Calculations on the oxygen–oxygen complex (O_C–O_C) in 4H-SiC (4H polytype, charge 0, on the C site with 4 Si at 1.88 to 1.90 Å) with r2SCAN (remark: such values missed their lab check) yield a C 1s initial-state CLS (binding-energy scale, perfect-crystal reference) of one atom at a distance of 4.2 Å from the defect centre of 0.18 eV and a C 1s initial-state CLS (binding-energy scale, perfect-crystal reference) of one atom at a distance of 4.7 Å from the defect centre of 0.07 eV.